With GGA-PBE, we obtain for CoNiO2 (R-3m) (+2.4% biaxial strain in the (11-20) plane, other dimensions held) (remark: doubtful) an energy relative to the unstrained structure of 13.63 meV per atom.
Calculations on CrO6VW (P-421m) (-1.2% biaxial strain in the (001) plane) with MACE-MPA-0 (machine-learned potential) yield an energy relative to the unstrained structure of 3.033 meV per atom and a half-trace of the in-plane stress tensor (compression negative) of -3.674 GPa.
With GGA-PBEsol, we obtain for Ge3N8Si2Sn (Pm) (+0.8% uniaxial strain along [010]) an energy relative to the unstrained structure of 0.851 meV per atom and a uniaxial stress (tension positive) of 2.886 GPa.
With PET-OMat-S (machine-learned potential), we obtain for Co2FeMnNi4 (Pmm2) (-0.5% uniaxial strain along [001]) an energy relative to the unstrained structure of 0.104 meV per atom and a uniaxial stress (tension positive) of -0.605 GPa.
With SevenNet-l3i5 (machine-learned potential), we obtain for a nanosheet of FeI2 (+2% uniaxial strain along a shortest lattice vector) an energy relative to the unstrained structure of 0.000 meV per atom and an in-plane uniaxial stress (+ tensile, − compressive) of -0.001 N/m.
Calculations on O3SrTi (Imma) (-1.5% uniaxial strain along [100], other dimensions held) with GGA-PBEsol yield an energy relative to the unstrained structure of 3.103 meV per atom and a uniaxial stress (tension positive) of -5.183 GPa.
With PET-OMat-S+D3(BJ) (machine-learned potential), we obtain for CsH4LiO5S (Cm) (+1.5% biaxial strain in the (001) plane) an energy relative to the unstrained structure of 0.823 meV per atom and a half-trace of the in-plane stress tensor (compression negative) of 0.669 GPa.
With GGA-PBEsol, we obtain for BaK2O4Sn (C2/m) (+3.6% biaxial strain in the (100) plane, other dimensions held) an energy relative to the unstrained structure of 21.91 meV per atom and a half-trace of the in-plane stress tensor (compression negative) of 5.438 GPa.
With optB88-vdW, we obtain for Mo2Se3Te (P3m1) (-1.5% uniaxial strain along [11-20]) an energy relative to the unstrained structure of 2.319 meV per atom and a uniaxial stress (tension positive) of -2.202 GPa.
With GGA-PBEsol, we obtain for a nanosheet of BiSb3Se2Te4 (-0.8% uniaxial strain in its plane, at right angles to a shortest lattice vector) an energy relative to the unstrained structure of 0.496 meV per atom and an in-plane uniaxial stress (+ tensile, − compressive) of -0.523 N/m.
Calculations on Al4S2SeTe (P3m1) (+2% uniaxial strain along [11-20]) with MACE-MPA-0+D3(BJ) (machine-learned potential) yield an energy relative to the unstrained structure of 1.548 meV per atom and a uniaxial stress (tension positive) of 0.981 GPa.
Calculations on FeS4Ta (Cmmm) (+0.5% biaxial strain in the (001) plane) with SevenNet-l3i5 (machine-learned potential) yield an energy relative to the unstrained structure of 0.399 meV per atom and a half-trace of the in-plane stress tensor (compression negative) of 0.732 GPa.
Calculations on ordered Ga0.25Al0.75N (P3m1) (+0.8% uniaxial strain along [0001]) with GGA-PBEsol yield an energy relative to the unstrained structure of 0.688 meV per atom and a uniaxial stress (tension positive) of 2.672 GPa.
With Stillinger-Weber (force field), we obtain for Hg3SSeTe (P3m1) (+1.6% biaxial strain in the (0001) plane) an energy relative to the unstrained structure of 3.571 meV per atom and a half-trace of the in-plane stress tensor (compression negative) of 1.245 GPa.
With EAM (force field), we obtain for CoMo (R-3m) (+1.5% biaxial strain in the (0001) plane) an energy relative to the unstrained structure of 4.331 meV per atom and a half-trace of the in-plane stress tensor (compression negative) of 3.160 GPa.
Calculations on O9Pb3Ti2Zr (Pmm2) (-0.5% biaxial strain in the (001) plane) with GGA-PBEsol yield an energy relative to the unstrained structure of 0.331 meV per atom and a half-trace of the in-plane stress tensor (compression negative) of -0.764 GPa.